O-site F dopant in a-InGaZnO4 | HISS (remark: a learned potential made the glass; not checked against measurements) | standard deviation over sites of the reaction energy of filling the O vacancy (from ½F2, charge 0 when empty and +1 when filled, Fermi level at the conduction band minimum) 0.45 eV | standard deviation over sites of the reaction energy of filling the O vacancy (from ½F2, charge +2 when empty and +1 when filled, Fermi level at the conduction band minimum) 0.51 eV